Computed values

Within r2SCAN's bands fitted to HSE06's (with spin-orbit coupling), Cd4TeSe3 [Pmm2] is found to have a bandgap of the input band structure (HSE06 with SOC) of 1.16 eV.
MAX-phase V$_2$GeC was studied in r2SCAN, where its ΔE$_f$ equals -0.5 eV atom⁻¹.
Na2PtO2 [Immm] (temperature: 300) was studied in Boltzmann equation in the hybrid HSE06, where its average lattice thermal conductivity at 300 K from the Boltzmann transport equation (HSE06) equals 21.07 W m-1 K-1, its min. principal κ$_L$ (300 K, BTE, HSE06) equals 6.78 W m-1 K-1, its κ$_L$ anisotropy (max/min) at 300 K from the HSE06 phonon BTE equals 7.10, its average phonon linewidth as a percentage of frequency at 300 K from a BTE calculation at the HSE06 level equals 1.50 % and its coherence fraction κ$_C$/κ$_L$ at 300 K (HSE06, BTE) equals 0.81 %.
Within r2SCAN, Th$_3$PN$_3$ [R$\bar{3}$, #148] is found to have an a-axis lattice thermal conductivity at 300 K (r2SCAN, phonon BTE) of 11.25 W m-1 K-1, a lattice thermal conductivity along the b axis at 300 K (BTE, r2SCAN) of 11.25 W m-1 K-1, a κ$_L$ along c at 300 K (r2SCAN-BTE) of 5.77 W m-1 K-1, a phonon MFP at 50% of cumulative κ$_L$ at 300 K from the Boltzmann transport equation with r2SCAN of 67.2 nm, a mean κ$_{lat}$ at 300 K with no phonon–isotope scattering (r2SCAN phonon BTE) of 9.42 W m-1 K-1 and a 4-phonon to total scattering rate ratio for heat-carrying modes (phonon BTE, r2SCAN, 300 K) of 2.7 %.
Within optB86b-vdW, InSiS$_3$ [R$\bar{3}$, #148] is found to have an area-normalized exfoliation energy of 21.2 meV/Å².
Within r2SCAN, the Cu$_{10}$In$_7$(010) surface [C2/m, #12] is found to have a surface energy of 1.1 J/m².
Ga$_2$Al$_2$Sb$_2$O$_9$ [Pbam, #55] was studied in Boltzmann equation in r2SCAN+U, where its relative coherence contribution to the lattice thermal conductivity at 300 K (r2SCAN+U) equals 4.27 %, its lattice thermal conductivity anisotropy κ$_{max}$/κ$_{min}$ at 300 K (r2SCAN+U, BTE) equals 1.45, its κ$_{lat}$ along the lowest-conductivity axis (T = 300 K, BTE, r²SCAN+U) equals 8.45 W m-1 K-1, its mode-averaged phonon linewidth normalized by frequency at 300 K in r2SCAN with a Hubbard U correction equals 1.3 % and its directionally averaged κ$_L$ at 300 K (BTE, r2SCAN+U) equals 9.97 W m-1 K-1.
SrPtCd [Pnma, #62] was studied in r2SCAN, where its ΔE$_f$ equals -0.8 eV atom⁻¹.